Within r2SCAN, Ga at the Cu Σ3 (112)[1-10] symmetric tilt GB (fcc) (most stable site, solute coverage of 1 atom per 0.63 nm²) is found to have a nearest Cu neighbour distance from the Ga solute of 2.53 Å, a net Bader charge of the Ga solute of 0.27 e and a Voronoi cell volume of the Ga solute of 12.3 Å³.